Simulation summary

GGA-PBEsol predicts that GaAlAs2 [P-4m2, No. 115] (+5.4% [100]/[001] shear strain) (remark: doubtful) has an average high-frequency dielectric constant of 11.56 and an isotropically averaged refractive index n(λ → ∞) of 3.400.